Computed values

Ag2SiO5 in P2 by r2SCAN (remark: the magnetic order is undecided) -> net spin moment 0.02 Bohr magnetons per atom